According to r2SCAN, the TiGe2/ZnSe(001) interface has an interfacial energy σ of 0.61 J m⁻².
According to r2SCAN, the Ta2Ni/InP(001) interface has an interfacial energy σ of 0.03 J m⁻².